Calculated properties

crystal; space group; theory; hole mass (harmonic mean over directions) [m_e]
Mg4Sn3GeAs8; P1; r2SCAN meta-GGA; 0.248